Simulation summary

## B2H6 on unpassivated, bare Mo(110), coverage 0.89 per nm², reacted: split into B2H5 (on Mo) and H (on Mo), 2 B-H bonds opened
r2SCAN+rVV10 results
non-local dispersion part of the adsorption energy: -0.36 eV

## atomic H adsorbed on bare anatase TiO2(101), adsorbate surface density 0.86 × 10¹⁸ m⁻²
r2SCAN+rVV10 results
remark: a self-trapped state could be lower; the gap nearly closes, so it's sensitive to the cell and method
non-local dispersion part of the adsorption energy: -0.04 eV
ΔZPE of adsorption: 0.30 eV
highest harmonic vibrational frequency of the adsorbate: 3654 cm^-1

## atomic N adsorbed on bare bixbyite In2O3(111), adsorbate surface density 0.56 × 10¹⁸ m⁻²
r2SCAN+rVV10 results
remark: the gap nearly closes, so it's sensitive to the cell and method; a bond of the surface opens
non-local dispersion part of the adsorption energy: -0.12 eV
ΔZPE of adsorption: 0.10 eV
highest harmonic vibrational frequency of the adsorbate: 1454 cm^-1

## atomic O adsorbed on bare β-Ga2O3(010), coverage 0.73 per nm²
r2SCAN+rVV10 results
remark: the gap nearly closes, so it's sensitive to the cell and method; the surface is metastable, as it has a lower form
non-local dispersion part of the adsorption energy: -0.06 eV
ΔZPE of adsorption: 0.06 eV
highest harmonic vibrational frequency of the adsorbate: 516 cm^-1